With r²SCAN+D3(BJ), we obtain for YHSe₂ [P2₁/m] a CBM effective mass of 1.10 mₑ.
With DFT (LDA), we obtain for the (100) surface of ThNiSi [I41md] (8.1 Å film) a density of electronic states g(E) within roughly 0.2 eV on either side of the Fermi level of 0.825 states/eV per atom.